amorphous Zn2SiO4, reaction Si-O + HF → Si-F + H-O of one molecule with one Si-O bond, at one 1.65 Å bond picked as typical, with the attacked Si bonded to 4 O, and the leaving O to 1 Si and 2 Zn at angles of 117° and 134° to the bond, before the molecule comes
functional: r²SCAN+rVV10
remark: a learned potential made the glass
Bader charge of the attacked Si: 3.22 e
Bader charge of the leaving O: -1.47 e